Simulation summary

With transition-state theory on PBEsol, we obtain for a single Mg adatom at a densely packed step edge of Ta(110) (remark: the same calculation in r2SCAN+rVV10 missed its lab check on barriers) a hop-over (roll-over) step-descent rate per path at 25 °C of 5900 s⁻¹, a hop-over (roll-over) step-descent rate per path at 100 °C of 320000 s⁻¹, a hop-over (roll-over) step-descent rate per path at 250 °C of 3.1e+07 s⁻¹ and a hop-over (roll-over) step-descent rate per path at 400 °C of 3.9e+08 s⁻¹. With HSE06, we obtain for an O atom (bonded to 1 Al at 1.74 Å and 2 In at 2.08 to 2.20 Å; 3.1 Å from the defect's centre; 0.1 Å into the bixbyite In2O3 from the interface) at an O vacancy with added F (charge +1; 1.4 Å into the amorphous Al2O3 from the interface) in a stack of a-Al₂O₃ on bixbyite-type In₂O₃(001) (remark: one small model of the interface) an oxygen partial atomic charge (IAO scheme, ground state) of -0.86 e. Calculations on an ordered monolayer of the thiol C11H24OS (R-SH → RS* + ½ H2, R = 11-hydroxyundecyl) on clean Al(111) (4.84 × 10¹⁴ molecules/cm², 1 per cell) with r2SCAN+rVV10 on rev-vdW-DF2 geometries (remark: not checked against measurements; a thicker slab binds a little more weakly) yield a SAM formation energy per molecule vs the unfunctionalized surface and gas-phase precursor (negative if exothermic) of -2.02 eV. With B3LYP-D4/C-PCM, we obtain for the fourth transition state in the aqueous cleavage of the Si-N bond of Si(OSiH3)2(NH2)-NHSiH3 (a cluster model of silicon oxynitride) by F⁻ with NH4⁺ (3 further explicit waters, etchant at 1 mol/L, its parts already together, associative path; at this point: H transfer) a Si(central)–N(leaving) bond length of 1.784 Å and an absolute value of the imaginary frequency of 503 cm^-1. Calculations on the gas-phase dissociative electron attachment e⁻ + MnCp(CO)(SMe2) → MnCp(CO)⁻ + Me2S with PBE0-D3(BJ)//ωB97X-D3(BJ) (remark: not checked against measurements) yield a thermochemical threshold at 0 K of 0.05 eV. Calculations on the reaction NiCp(NO)* → Ni(NO)* + (Cp)* on Al/Ni-terminated NiAl(110) precovered with 3.0 (Cp) per nm² (periodic surface cell of 1.64 square nanometres) with RPBE//rev-vdW-DF2 (remark: a lower path may have been missed; only an estimate, as no saddle converged) yield a transition-state energy relative to the gas-phase reactant of 2.36 eV. With PBEsol on HSE06 geometries, we obtain for a Si vacancy (charge +1; spin moment 1 μB; 0.7 Å into the 4H-SiC from the interface; nearest its centre are C at 0.4 Å, O at 1.4 Å and C at 1.6 Å) in a stack of 4H-SiC(112̄0) with an overlayer of SiO₂ (remark: atoms' shifts narrowly missed their lab check; one small model of the interface; includes a wider rearrangement of the stack; atoms move off their sites) an initial-state Si 2p binding-energy shift caused by the defect (one atom 3.0 Å from the defect's centre, the 4th highest in value of 4 sorts there) of 0.25 eV, an initial-state Si 2p BE shift due to the defect for the atom with the 3rd highest of 4 distinct values 3.0 Å from its center of 0.34 eV, a defect-induced Si 2p core-level binding energy shift (initial-state approximation, single atom at 3.0 Å from the defect centre, 2nd highest in value of 4 groups there) of 0.41 eV, a defect-induced Si 2p core-level binding energy shift (initial-state approximation, single atom at 3.0 Å from the defect centre, highest-valued of 4 groups there) of 0.66 eV, a defect-induced O 1s BE shift in the initial-state approximation (one atom, 3.0 Å from the defect center) of 2.70 eV and a defect-induced C 1s BE shift in the initial-state approximation (one atom, 3.1 Å from the defect center) of 0.15 eV. With PBEsol on HSE06 geometries, we obtain for rhodium substituting for germanium in rutile GeO₂ (P4₂/mnm) (charge 0, spin 1/2, about D2h symmetry, nucleus: Ge with 6 O at 1.88 to 1.91 Å, 3.44 Å from the atom with the most spin, mean of 4 alike) (remark: the isotropic part lacks core polarization) an a_iso(⁷³Ge) of 1.05 MHz and an anisotropic ⁷³Ge hyperfine coupling constant b (A∥ = a + 2b) of -0.03 MHz. With rev-vdW-DF2, we obtain for Ta(cyclo[CCHCHCHCH])(CO)4 adsorbed on N-terminated ε-TaN(10-11) (remark: this method missed its lab check; an adsorbate's ring lies on the surface, and has nearly left its metal; some starts fell apart, so it may be short-lived) an E_form using solid Ta and CH₄, H₂O and H₂ gases as references of 8.72 eV. Calculations on thermal ALD of ZrAl3 on Al-terminated D023-ZrAl3(110) from Zr(N(CH3)2)3Cp, then AlI3, then H2 (doses: 10 Pa for 2 s then 100 Pa for 10 s then 100 Pa for 10 s, with 5 s purges) with a mean-field microkinetic model on optB88-vdW//rev-vdW-DF2 (worse than guessing on published processes) (remark: this model missed its lab check; the model has no sink for the precursor's carbon, so any that stays limits growth; saturation is unsure, as dense layers rebuild the surface; etching, with solid ZrC favoured; that may be false, as this functional puts deposition too far uphill) yield a net Al growth per cycle at 300 °C of -5.9 atoms/nm² and a net Zr growth per cycle at 300 °C of -2.0 atoms/nm². Calculations on a pair made of nitrogen substituting for carbon and sulfur substituting for carbon in 4H-SiC (P6₃mc) (most stable geometry for each charge state) with r2SCAN (remark: the pair may not be bound; not checked against measurements) yield a relaxation volume in charge state +2 with the Fermi level at the valence band maximum of 8.0 Å^3, a relaxation volume ΔV_rel of the +2 charge state, Fermi energy at the conduction band edge of 8.7 Å^3, a change in formation energy per unit tensile biaxial strain in the (001) plane for charge state +2 with the Fermi level at the valence band maximum of -279 meV/%, a dE_f/dε for uniaxial stress ∥ [100] (ε > 0 in tension, q = +2, E_F = E_VBM, min. over orientations) of -123 meV/% and an upper limit over orientations of the formation energy vs. tensile strain slope, uniaxial stress along [100], charge +2, Fermi energy at the valence band edge of -104 meV/%. Calculations on the etch reaction ScF3(s) + DME(g) → ScF3(DME)(g) (DME = 1,2-dimethoxyethane) of ScF₃(s) (Pm-3m) with rev-vdW-DF2//r2SCAN+rVV10 (remark: only r2SCAN+rVV10 has a lab check's verdict) yield an energy of the overall reaction per atom removed of 1.48 eV. With r2SCAN, we obtain for an O atom (bonded to 2 Ga and 1 Zn; 2.94 Å from the defect) at an O vacancy (charge 0; the missing O was bonded to 2 Ga and 2 Zn; nearest metals Ga at 1.5 Å, Zn at 1.6 Å, Zn at 2.3 Å, Ga at 2.7 Å and Ga at 3.5 Å) in amorphous 1:3:6 indium-gallium-zinc oxide (remark: such values missed their lab check; a learned potential made the glass) an electric quadrupole coupling constant C_Q of the O-17 nucleus of 5.73 MHz and a quadrupole asymmetry parameter η of 0.31. Calculations on scission of surface-bound SiCl₂CH₃ into surface-bound CH₃ and SiCl₂ on W(110) with rev-vdW-DF2 (remark: not checked against measurements) yield an energy change of the surface reaction, each species adsorbed on its own of -0.08 eV. Calculations on the reaction B-O + CH3OH → B-OCH3 + H-O of one molecule with one B-O bond in borophosphosilicate glass (BPSG) with 3 B and 2 P atoms per 14 Si atoms (Si₂₈B₆P₄O₇₅ cell) (reactant state with the molecule adjacent to one representative 1.36 Å bond, target B linked to 3 O, leaving-group O linked to 1 B and 1 Si at 139° to that bond) with r2SCAN+rVV10 (remark: the glass is a bond-switching model; other bonds change too) yield a leaving-group distance d(B–O_lg) at the attacked B of 1.35 Å, a distance of the molecule's oxygen atom from the attacked boron atom of 4.68 Å, an internuclear distance r from the transferred H to the O of the attacking molecule of 0.98 Å and an interatomic distance between the departing O and the migrating H of 5.37 Å. Calculations on a C atom (in C14H18Ru; bonded to 2 C and Ru, and to Ru of the surface) of reacted Ru(EtCp)2 (rearranged) on clean Ru(0001) (adsorbed at a surface density of 0.99 × 10¹⁴ per cm²) with r2SCAN ΔSCF on r2SCAN+rVV10 geometries (remark: not checked against measurements; other products may be lower) yield a core-level C 1s binding-energy shift (relative to C bonded to H, 2 C and Ru in gaseous Ru(EtCp)2, the higher in binding energy of 2 such, after adding the adsorbate-free surface's work function) of -1.06 eV, an initial-state part of the C 1s shift (relative to C bonded to H, 2 C and Ru in gaseous Ru(EtCp)2, the higher in binding energy of 2 such, after adding the adsorbate-free surface's work function) of 1.80 eV and a final-state (screening) part of the C 1s shift (relative to C bonded to H, 2 C and Ru in gaseous Ru(EtCp)2, the higher in binding energy of 2 such, after adding the adsorbate-free surface's work function) of -2.86 eV.